CsFeI2Br in C2/m, spins parallel | DFT (PBEsol) | magnetization M 0.80 μB/atom